{"compound": "pristine Si(001)(2×1)", "system": "band of the bend of GeH bonded to three Si (2 modes per cell) at the reacting site after the step AsH3(g) → AsH2* + H* (at neighbouring atoms of two dimers in one row (bare Ge and bare Ge)), 2.4 nm² supercell", "method": "r²SCAN+rVV10", "remark": "not checked against measurements; this method's intensities are noisy on Si and Ge, and weak ones by twofold or more; the product may have lower forms", "infrared intensity (per cell, field normal to the surface) [km/mol]": 0.0}